First-principles data

At the DFT-HSE06 level, Sc<sub>3</sub>Sb<sub>2</sub>Se (space group Immm) (ε_[100] = -1.2%, uniaxial) (remark: without LO-TO splitting) shows a highest Γ-point phonon frequency of 246 1/cm.